DFT results

orthorhombic nickel digermanide (Cmce, No. 64), r2SCAN structure, axes c < b < a; LAK + Boltzmann transport with a constant mean free path (remark: not checked against measurements); Δρ_⊥/ρ_0 (orbital, averaged over three axes, Bλ = 100 T·nm) 2.2 %; Δρ_⊥/ρ_0 (orbital, averaged over three axes, Bλ = 1000 T·nm) 50 %; orbital Δρ/ρ (B ∥ I, three-axis average, Bℓ = 100 T nm) 0.82 %; orbital Δρ/ρ (B ∥ I, three-axis average, Bℓ = 1000 T nm) 14 %
α-hafnium diantimonide, r2SCAN structure, axes c < a < b; LAK + Boltzmann transport with a constant mean free path (remark: not checked against measurements); Δρ_⊥/ρ_0 (orbital, averaged over three axes, Bλ = 100 T·nm) 3.5 %; Δρ_⊥/ρ_0 (orbital, averaged over three axes, Bλ = 1000 T·nm) 110 %; orbital Δρ/ρ (B ∥ I, three-axis average, Bℓ = 100 T nm) 1.0 %; orbital Δρ/ρ (B ∥ I, three-axis average, Bℓ = 1000 T nm) 12 %
Zr3In (Pm-3m), r2SCAN structure; LAK + Boltzmann transport with a constant mean free path (remark: not checked against measurements); Δρ_⊥/ρ_0 (orbital, averaged over three axes, Bλ = 100 T·nm) 1.5 %; Δρ_⊥/ρ_0 (orbital, averaged over three axes, Bλ = 1000 T·nm) 33 %; orbital Δρ/ρ (B ∥ I, three-axis average, Bℓ = 100 T nm) 0.77 %; orbital Δρ/ρ (B ∥ I, three-axis average, Bℓ = 1000 T nm) 13 %
fluorite-type NbH2 (Fm-3m), r2SCAN structure; PBEsol + Boltzmann transport with a constant mean free path (remark: not checked against measurements); Δρ_⊥/ρ_0 (orbital, averaged over three axes, Bλ = 100 T·nm) 0.42 %; Δρ_⊥/ρ_0 (orbital, averaged over three axes, Bλ = 1000 T·nm) 14 %; orbital Δρ/ρ (B ∥ I, three-axis average, Bℓ = 100 T nm) 0.10 %; orbital Δρ/ρ (B ∥ I, three-axis average, Bℓ = 1000 T nm) 3.5 %
monoclinic La₄C₅Cl₂ (C2/m, No. 12), r2SCAN structure, axes b < c < a; LAK + Boltzmann transport with a constant mean free path (remark: not checked against measurements); Δρ_⊥/ρ_0 (orbital, averaged over three axes, Bλ = 100 T·nm) 5.9 %; Δρ_⊥/ρ_0 (orbital, averaged over three axes, Bλ = 1000 T·nm) 100 %; orbital Δρ/ρ (B ∥ I, three-axis average, Bℓ = 100 T nm) 3.0 %; orbital Δρ/ρ (B ∥ I, three-axis average, Bℓ = 1000 T nm) 39 %
Li2RhGa (F-43m), r2SCAN structure; PBEsol + Boltzmann transport with a constant mean free path (remark: not checked against measurements); Δρ_⊥/ρ_0 (orbital, averaged over three axes, Bλ = 100 T·nm) 0.60 %; Δρ_⊥/ρ_0 (orbital, averaged over three axes, Bλ = 1000 T·nm) 20 %; orbital Δρ/ρ (B ∥ I, three-axis average, Bℓ = 100 T nm) 0.22 %; orbital Δρ/ρ (B ∥ I, three-axis average, Bℓ = 1000 T nm) 5.4 %
tetragonal Hf₂Ni₂Sn (P4₂/mnm, No. 136), r2SCAN structure; HSE06 + Boltzmann transport with a constant mean free path (remark: not checked against measurements); Δρ_⊥/ρ_0 (orbital, averaged over three axes, Bλ = 100 T·nm) 2.2 %; Δρ_⊥/ρ_0 (orbital, averaged over three axes, Bλ = 1000 T·nm) 61 %; orbital Δρ/ρ (B ∥ I, three-axis average, Bℓ = 100 T nm) 0.78 %; orbital Δρ/ρ (B ∥ I, three-axis average, Bℓ = 1000 T nm) 16 %
monoclinic Ca₂Pd₂In (C2/c, No. 15), r2SCAN structure, axes b < c < a; r2SCAN + SOC + Boltzmann transport with a constant mean free path (remark: not checked against measurements); Δρ_⊥/ρ_0 (orbital, averaged over three axes, Bλ = 100 T·nm) 3.0 %; Δρ_⊥/ρ_0 (orbital, averaged over three axes, Bλ = 1000 T·nm) 56 %; orbital Δρ/ρ (B ∥ I, three-axis average, Bℓ = 100 T nm) 1.7 %; orbital Δρ/ρ (B ∥ I, three-axis average, Bℓ = 1000 T nm) 31 %
Ni3In2S2 (R-3m), r2SCAN structure; LAK + Boltzmann transport with a constant mean free path (remark: not checked against measurements); Δρ_⊥/ρ_0 (orbital, averaged over three axes, Bλ = 100 T·nm) 2.4 %; Δρ_⊥/ρ_0 (orbital, averaged over three axes, Bλ = 1000 T·nm) 53 %; orbital Δρ/ρ (B ∥ I, three-axis average, Bℓ = 100 T nm) 2.1 %; orbital Δρ/ρ (B ∥ I, three-axis average, Bℓ = 1000 T nm) 36 %
Tl (Fm-3m), r2SCAN structure; PBEsol + Boltzmann transport with a constant mean free path (remark: not checked against measurements; the lattice has imaginary phonons at 295 K in one or more functionals); Δρ_⊥/ρ_0 (orbital, averaged over three axes, Bλ = 100 T·nm) 0.61 %; Δρ_⊥/ρ_0 (orbital, averaged over three axes, Bλ = 1000 T·nm) 18 %; orbital Δρ/ρ (B ∥ I, three-axis average, Bℓ = 100 T nm) 0.35 %; orbital Δρ/ρ (B ∥ I, three-axis average, Bℓ = 1000 T nm) 8.2 %
La2TeI2 (R-3m), r2SCAN structure; r2SCAN + SOC + Boltzmann transport with a constant mean free path (remark: not checked against measurements; without dispersion, so weakly bound layers or chains may lie too far apart); Δρ_⊥/ρ_0 (orbital, averaged over three axes, Bλ = 100 T·nm) 2.5 %; Δρ_⊥/ρ_0 (orbital, averaged over three axes, Bλ = 1000 T·nm) 90 %; orbital Δρ/ρ (B ∥ I, three-axis average, Bℓ = 100 T nm) 3.7 %; orbital Δρ/ρ (B ∥ I, three-axis average, Bℓ = 1000 T nm) 89 %
cubic KBi₂ (Fd3̄m, No. 227), r2SCAN structure; r2SCAN + Boltzmann transport with a constant mean free path (remark: not checked against measurements; without dispersion, so weakly bound layers or chains may lie too far apart); Δρ_⊥/ρ_0 (orbital, averaged over three axes, Bλ = 100 T·nm) 3.6 %; Δρ_⊥/ρ_0 (orbital, averaged over three axes, Bλ = 1000 T·nm) 81 %; orbital Δρ/ρ (B ∥ I, three-axis average, Bℓ = 100 T nm) 2.4 %; orbital Δρ/ρ (B ∥ I, three-axis average, Bℓ = 1000 T nm) 46 %